{"formula": "Pd3Se8", "sg": "R-3", "case": "(11-20) surface", "xc": "r2SCAN+rVV10", "work function Φ [eV]": 5.18}
{"formula": "Sr3Pt2Zn3 (0 1 0) surface", "sg": "Cmcm, No. 63", "xc": "DFT (r2SCAN)", "work function Φ [eV]": 2.27}
{"formula": "Nb5InC2", "sg": "Immm", "case": "(103) surface", "xc": "DFT (r2SCAN)", "work function Φ [eV]": 4.60}
{"formula": "Ti3MoRe2 (0 2 1) surface", "sg": "Cmmm, No. 65", "xc": "DFT (r2SCAN)", "work function Φ [eV]": 3.50}
{"formula": "La3Au4", "sg": "R-3", "case": "(3-1-21) surface", "xc": "DFT (r2SCAN)", "work function Φ [eV]": 3.35}
{"formula": "Ta3O8 (2 0 1) surface", "sg": "Pmc2_1, No. 26", "xc": "DFT (r2SCAN)", "work function Φ [eV]": 7.38}
{"formula": "TiVCu (0 0 1) surface", "sg": "P4/nmm, No. 129", "xc": "DFT (r2SCAN)", "work function Φ [eV]": 4.56}
{"formula": "PdTl2", "sg": "I4/mcm", "case": "(110) surface", "xc": "DFT (r2SCAN)", "work function Φ [eV]": 3.75}
{"formula": "Ti2PtN (1 5 0) surface", "sg": "Cmcm, No. 63", "xc": "DFT (r2SCAN)", "work function Φ [eV]": 3.83}
{"formula": "Zr3SiO (1 3 2) surface", "sg": "Cmcm, No. 63", "xc": "DFT (r2SCAN)", "work function Φ [eV]": 3.45}
{"formula": "Y2AlH2 (0 1 0) surface", "sg": "Cmcm, No. 63", "xc": "DFT (r2SCAN)", "work function Φ [eV]": 3.68}
{"formula": "HfZrIr (3 1 1) surface", "sg": "Fmmm, No. 69", "xc": "DFT (r2SCAN)", "work function Φ [eV]": 4.03}
{"formula": "Sc2GaAl (2 1 1) surface", "sg": "Fm-3m, No. 225", "xc": "DFT-PBEsol", "work function Φ [eV]": 3.53}
{"formula": "Ba3Al2Sn2 (0 0 1) surface", "sg": "Immm, No. 71", "xc": "DFT (r2SCAN)", "work function Φ [eV]": 1.76}
{"formula": "Sr3AlGe2", "sg": "C2/m", "case": "(100) surface", "xc": "DFT (r2SCAN)", "work function Φ [eV]": 2.21}
{"formula": "KSn3Te4", "sg": "Cmmm", "case": "(201) surface", "xc": "DFT-PBEsol", "work function Φ [eV]": 4.06}
{"formula": "Fe7Si4O16 (1 0 0) surface", "sg": "P2_1/c, No. 14", "xc": "DFT (r2SCAN)", "work function Φ [eV]": 5.90}
{"formula": "CeRuSn (1 0 0) surface", "sg": "C2/m, No. 12", "xc": "DFT (r2SCAN)", "work function Φ [eV]": 3.89}
{"formula": "Al4Si (2 3 1) surface", "sg": "I4/m, No. 87", "xc": "DFT (r2SCAN)", "work function Φ [eV]": 4.24}
{"formula": "Zr5N2 (5 1 0) surface", "sg": "C2/c, No. 15", "xc": "DFT (r2SCAN)", "work function Φ [eV]": 3.85}
{"formula": "LaNi3Cu2 (11-20) surface", "sg": "P6/mmm, No. 191", "case": "no spin", "xc": "DFT-PBEsol", "work function Φ [eV]": 3.92}
{"formula": "SrPdCu (2 1 1) surface", "sg": "Imma, No. 74", "xc": "DFT (r2SCAN)", "work function Φ [eV]": 2.71}
{"formula": "Sc5O7 (3 1 1) surface", "sg": "C2/m, No. 12", "xc": "DFT (r2SCAN)", "work function Φ [eV]": 1.37}
{"formula": "Li2Mg2Cu", "sg": "R-3m", "case": "(0001) surface", "xc": "DFT (r2SCAN)", "work function Φ [eV]": 2.54}
{"formula": "Hf2PSe2", "sg": "R-3m", "case": "(0001) surface", "xc": "r2SCAN+D4", "work function Φ [eV]": 5.23}
{"formula": "ZrMn2 (11-22) surface", "sg": "P6_3/mmc, No. 194", "xc": "DFT (r2SCAN)", "work function Φ [eV]": 3.88}
{"formula": "Zr2TcRu (1 1 0) surface", "sg": "Fm-3m, No. 225", "xc": "DFT (r2SCAN)", "work function Φ [eV]": 4.21}
{"formula": "LaNi2Cu2Al (1 0 0) surface", "sg": "Cmmm, No. 65", "case": "no spin", "xc": "DFT (r2SCAN)", "work function Φ [eV]": 3.75}
{"formula": "ReSi", "sg": "P4/nmm", "case": "(110) surface", "xc": "DFT (r2SCAN)", "work function Φ [eV]": 4.77}
{"formula": "Ba3Sn2 (0001) surface", "sg": "R-3, No. 148", "xc": "DFT (r2SCAN)", "work function Φ [eV]": 2.20}
{"formula": "hcp Hf (11-23) surface", "experiment": "Hf (P63/mmc): work function 3.53 eV (Richardson plot, bulk metal, thermionic emission)", "xc": "r2SCAN+rVV10", "work function Φ [eV]": 3.45}
{"formula": "Co4Be3Ge (0 0 1) surface", "sg": "P4/mmm, No. 123", "case": "no spin", "xc": "r2SCAN+rVV10", "work function Φ [eV]": 4.73}